First-principles data

Calculations on FeSeBr (Pmn21) (kelvin: 600) with PBEsol+DMFT on the frontier bands at 600 K, paramagnetic yield a band gap in the paramagnetic state (frontier-band DMFT) of 2.2 eV, a screened local moment along a single axis in paramagnetic frontier-band DMFT of 4.9 μ_B and an instantaneous local magnetic moment along one axis from DMFT on the frontier bands of 4.88 μ_B. Calculations on ThRb2F6 (P-62m) with HSE06 yield a calculated Eg of 8.72 eV.